Calculated properties

Compound; Symmetry; Theory; Volume per atom [Å³ per atom]
Ba4SSe3; P4/mmm, No. 123; PBEsol; 34
La3O2S; P-3m1, No. 164; HSE12s; 19